Calculated properties

With DFT (r2SCAN), we obtain for orthorhombic Ca2Au5Al3 (Cmc2_1) a resistivity times mean free path along worst axis of 38.1 ×10⁻¹⁶ Ω m².

Calculations on monoclinic Ca2LaCu4Ga2 (C2/m) with DFT (r2SCAN) yield a resistivity times mean free path along worst axis of 26.6 ×10⁻¹⁶ Ω m².

With DFT (r2SCAN), we obtain for monoclinic Hf2Nb2C3 (C2/m) a resistivity times mean free path along worst axis of 25.3 ×10⁻¹⁶ Ω m².

Calculations on orthorhombic ZrGa6Al (Cmmm) with DFT (r2SCAN) yield a resistivity times mean free path along worst axis of 15.6 ×10⁻¹⁶ Ω m².